Computed values

PtSi (101) [Pnma] contact to CaGa$_{4}$O$_{7}$ (110) [C2/c]; r2SCAN+rVV10 with HSE06 band edges (remark: this method failed a lab check: a barrier's change between two metals on one substrate); Schottky barrier Φ$_{n}$ 0.881 eV; Schottky barrier Φ$_{p}$ 3.60 eV
Fm-3m Pt(100) on P43212 ZnP2(001); r2SCAN+rVV10 with HSE06 band edges (remark: this method failed a lab check: a barrier's change between two metals on one substrate); Schottky barrier Φ$_{n}$ 0.956 eV; Schottky barrier Φ$_{p}$ 1.17 eV
Al (100) [Fm$\bar{3}$m] contact to TaON (11$\bar{1}$) [P2$_{1}$/c]; r2SCAN+rVV10 with HSE06 band edges (remark: this method failed a lab check: a barrier's change between two metals on one substrate); Schottky barrier Φ$_{n}$ 0.365 eV; Schottky barrier Φ$_{p}$ 2.71 eV
TiRu (110) [Pm$\bar{3}$m] contact to Bi$_{2}$Sn$_{2}$O$_{7}$ (110) [Fd$\bar{3}$m]; r2SCAN+rVV10 with HSE06 band edges (remark: this method failed a lab check: a barrier's change between two metals on one substrate); Schottky barrier Φ$_{n}$ 0.646 eV; Schottky barrier Φ$_{p}$ 2.86 eV
Ca-ended CaTiO$_{3}$ (010) (orthorhombic perovskite type) covered by Ni (111); r2SCAN+rVV10 with HSE06 band edges; Schottky barrier Φ$_{n}$ 1.00 eV
P63/mmc Mg(10-10) on Fm-3m MgO(100); r2SCAN+rVV10 with HSE06 band edges (remark: this method failed a lab check: a barrier's change between two metals on one substrate); Schottky barrier Φ$_{n}$ 2.45 eV; Schottky barrier Φ$_{p}$ 4.24 eV
NiGe/Ge (001); r2SCAN with HSE06 band edges; Schottky barrier Φ$_{n}$ 0.623 eV; Schottky barrier Φ$_{p}$ 0.0299 eV; vs observed: NiGe on Ge: Schottky barrier for electrons 0.5 eV (single crystal, (100) face, n-type, ideality factor 1.49, current-voltage), Schottky barrier for holes 0.1 eV (film, 298 K, no sulfur segregation, approximate, I-V thermionic emission)
Cu (100) [Fm$\bar{3}$m] contact to PbTiO$_{3}$ (100) [Pm$\bar{3}$m]; r2SCAN+rVV10 with HSE06 band edges (remark: this method failed a lab check: a barrier's change between two metals on one substrate); Schottky barrier Φ$_{n}$ 0.237 eV; Schottky barrier Φ$_{p}$ 2.47 eV